{"formula": "CuHg2AlSe4", "sg": "I-4, no. 82", "xc": "HSE", "calculated Eg [eV]": 0.8}